- H2Na2O [#28]: PBE mass density 1.47 g/cm3, energy relative to the most stable decomposition products 31 meV per atom, cohesive energy per atom 2.80 eV per atom
- Cs2NbSn5 [Cmcm]: r²SCAN mass density 4.63 g/cm3, cohesive energy per atom 3.21 eV per atom, DOS at the Fermi level 0.583 per eV per atom